First-principles data

With r2SCAN+rVV10, we obtain for rock-salt NdTe(100) on hexagonal CdSe(101̄0) a shortest interfacial contact distance of 2.86 Å and a dipole potential step across the interface of -1.70 eV. Calculations on D022 NbGa₃(001) on cubic InP(100) with r2SCAN+rVV10 yield a shortest interfacial contact distance of 2.40 Å. Calculations on hexagonal Pt₂B(0001) on cubic GaP(111)B with r2SCAN+rVV10 yield a shortest interfacial contact distance of 2.45 Å and a dipole potential step across the interface of -0.33 eV. With r2SCAN+rVV10, we obtain for Pm-3m ScPt3(110) on I-43d Sc4C3(110) a shortest interfacial contact distance of 1.99 Å and a dipole potential step across the interface of 1.38 eV.